DFT results

formula  symmetry  case  functional  remark  relative energy vs. the P6/mmm ordering with 60% heteroatomic pairs [meV per atom]
hexagonal Ru3GaGe2  #187  -  RPA@r2SCAN  -  100.8
hexagonal Pd3InSn2  #191  P6/mmm order with 30% unlike pairs  r2SCAN-L  doubtful: it includes the strain energy of another functional's geometry  25.59